| formula | symmetry | functional | remark | electron effective mass m* [m0] |
|---|---|---|---|---|
| Cs2Pt3Te4 | Fmmm | LDA | - | 0.59 |
| CsK2Ag3Sb2 | R-3m | r²SCAN | - | 0.28 |
| MgZn4SSe4 | I-4m2 | PBEsol | - | 0.12 |
| SrSb2HfO6 | R3 | PBEsol | - | 0.85 |
| LiSr2AgP2 | P-6m2 | PBEsol | - | 0.40 |
| ordered GaAlTe0.5Se2.5 | Cm | HSE06+D3(BJ) | - | 0.36 |
| Pb3SrO4 | Cmmm | r²SCAN | doubtful: the gap is so narrow that the bands may be inverted | 0.10 |
| CaThI2Br4 | C2 | TASK | doubtful | 9.15 |
| ordered Mg0.5Cd0.25Hg0.25S0.25Se0.75 | Amm2 | PBEsol | - | 0.12 |
| ZnThBr6 | C2/m | TASK | - | 2.07 |
| ordered In0.4Sc0.2Al0.4N | R3m | HLE17 | - | 0.25 |
| K2Zn2PAs | P-6m2 | WC | - | 0.08 |
| MgAl2HfO6 | R3 | r²SCAN | - | 0.84 |
| TlGaF4 | P4/mmm | TASK | doubtful | 0.65 |
| B3N2P | I-4m2 | r²SCAN | - | 0.43 |
| Al3VO4Cl4 | Fmm2 | r²SCAN+D3(BJ) | doubtful | 6.39 |
| BaSrAsBr | R3m | vdW-DF2 | - | 0.23 |
| As4Se3SBr4 | Cm | LDA | - | 0.22 |
| MgY2HfO6 | R3 | r²SCAN | - | 0.63 |
| Ba3InO4F | I4/mcm | r²SCAN | - | 0.47 |
| Cd5PbS4Se2 | P3m1 | PBEsol | - | 0.19 |
| Bi4Sb2S3 | P-3m1 | sX-LDA | - | 0.10 |
| K2Ag2TiS4 | C222 | HSE06 | - | 0.83 |
| MgPbP2 | I-42d | HSE06 | - | 0.11 |